O interstitial near the amorphous HfO2/amorphous Al2O3 interface, 4.4 Å into the amorphous HfO2 from interface 2, bonded to 1 Hf + 2 O at charge +2, bonded to 3 Hf at charge -2
functional: HISS
remark: one site in one model; the glass itself may hold the carrier; the same calculation in HSE06 missed its lab check
transition level above valence band of amorphous HfO2 (+2/+1): 0.32 eV

a regular O atom (as a self-trapping site) near the interface of amorphous HfO2 on amorphous SiO2, 4.6 Å into the amorphous HfO2 from interface 2, at a site bonded to 2 Hf
functional: TASK
remark: one site in one model; a metastable level in HSE06; the glass itself may hold the carrier; the defect moves or rebonds away from this site; not converged with the cell's size; the same calculation in HSE06 missed its lab check
transition level above valence band of amorphous HfO2 (+3/+2): 0.33 eV
transition level above valence band of amorphous HfO2 (+2/+1): 0.67 eV